Calculated properties

crystal, symmetry, case, functional, remark, result, expt.
PbHgS2, No. 122, -, AM05, -, calculated band gap 0.98 eV, -
VZnBi, I4/mmm, -, PET-MAD-S 1.6 (machine-learned potential), without LO-TO splitting, highest zone-center phonon frequency 262 cm-1, -
CaCuO2, No. 123, -, PBEsol, -, density of states within about 0.2 eV of the Fermi level 0.178 states/eV per atom; mean Fermi velocity 6.616 10⁵ m/s, -
ordered AlP0.8Sb0.2, No. 160, under uniaxial strain of +0.75% in the [0001] direction, HSE03, -, calculated smallest direct gap 1.291 eV, -
In6GaAlN8, P3m1, +1.2% biaxial strain in the (0001) plane, r2SCAN, -, lattice constant a 6.968 Å; lattice constant c 5.530 Å; density 6.410 g/cm³; mean distance to the nearest neighbour 2.017 Å; shortest distance from N to its first shell of neighbours 1.885 Å; longest distance from N to its first shell of neighbours 2.193 Å, -
Ba2MgBi2, Cmc21, -2.4% uniaxial strain along [010], HSE06, -, calculated band gap 0.92 eV, -
C18H16Se2, No. 14, -, HSE06+D3(BJ), -, calculated smallest direct gap 3.329 eV, -
Cu5Co2Ni5, No. 12, -, PET-OMat-S (machine-learned potential), -, shear modulus (Hill average) 71.24 GPa; Young's modulus (Hill average) 188.5 GPa; Poisson's ratio (Hill average) 0.323; longitudinal speed of sound in a polycrystal 5.493 km/s; transverse speed of sound in a polycrystal 2.809 km/s; elastic Debye temperature 419.1 K, -
infinite-layer SrCuO2, -, at 8 GPa, r2SCAN, -, density of states within about 0.2 eV of the Fermi level 0.168 states/eV per atom; mean Fermi velocity 7.031 10⁵ m/s, -
Y4AuAsSe2, No. 10, under uniaxial strain of +0.8% in the [010] direction, PBEsol, -, "density of states within about 0.2 eV of the Fermi level 0.517 states/eV per atom; energy relative to the unstrained cell 0.345 meV/atom; uniaxial stress, positive in tension 0.653 GPa", -
C2H6Br5SeTa, Cmc21, at 2 GPa, PET-OMat-S+D3(BJ) (machine-learned potential), without LO-TO splitting, highest zone-center phonon frequency 3124 cm-1, -
FeC4O4, No. 72, keeping the RuC4O4 lattice, CAM-B3LYP, -, calculated smallest direct gap 5.551 eV, -
orthorhombic barium disilicide, No. 62, -, r2SCAN, -, hole mass (harmonic mean over directions) 0.529 m_e, -
CaB2F8, No. 164, -, HSE06+BSE, -, binding energy of the lowest direct exciton 1.927 eV; energy of the lowest bright exciton 8.611 eV; refractive index at 589 nm with excitons 1.413, "CaB2F8 (Pbca): refractive index 1.36 (single crystal, at 589 nm, middle principal value)"
Co7Al, Fm-3m, -, PBEsol, -, elastic constant C44 140.8 GPa; largest spin moment on one atom 1.409 μB; magnetocrystalline anisotropy (positive for an easy axis) 0.000 meV/atom; magnetocrystalline anisotropy per volume (positive for an easy axis) 0.000 MJ/m³; orbital moment of the most magnetic element 0.067 μB; Poisson's ratio (Hill average) 0.319, -
ordered Mg0.5Hg0.25Zn0.25S, No. 160, -, PBEsol, -, volume 22.4 Å³/atom, -
ordered HgMnSe0.5Te1.5, No. 156, -, MACE-MPA-0 (machine-learned potential), -, formation energy -0.17 eV/atom, -
YNi2Ge, No. 194, -, SCAN+rVV10, -, density of states within about 0.2 eV of the Fermi level 0.595 states/eV per atom, -
CoNi3Si2, No. 187, -, r2SCAN, -, lattice constant a 3.868 Å; lattice constant c 4.904 Å; density 7.609 g/cm³; mean distance to the nearest neighbour 2.302 Å, -
Ta5Cr4, No. 139, -, r2SCAN, -, formation energy 0.14 eV/atom, -
alpha-tetrathiafulvalene (C6H4S4), -, +1% equibiaxial strain in (001), r2SCAN+D3(BJ), -, hole mass (harmonic mean over directions) 2.194 m_e, -
PtNi3Si2, No. 187, at 3 GPa, WC, -, density of states within about 0.2 eV of the Fermi level 0.553 states/eV per atom, -
La2ZnPtO6, C2/m, -, PBEsol, -, density 8.504 g/cm³; mean distance to the nearest neighbour 2.088 Å; lattice constant a 9.737 Å; lattice constant b 5.507 Å; lattice constant c 5.674 Å; β of the conventional cell 125.5 °, -
Zr8CuNiGa2, No. 89, -, r2SCAN, -, formation energy -0.35 eV/atom, -